Calculated properties

α-cristobalite SiO2(101) with a single-silanol density of 4.9 nm⁻², band of the Si-O stretch of OH bonded to Hf and Si (one mode per cell) at the reacting site after the step Hf-O-H* + SiH3(NiPr2) → Hf-O-SiH3* + HNiPr2 (earlier: HfCl4 binds at O-H and loses Cl as HCl, then H2O replaces the grafted group's Cl with OH, releasing HCl (three times)), supercell cross-section 1.6 nm² / rev-vdW-DF2 (remark: the product may have lower forms) / average length of the stretching bonds 1.682 Å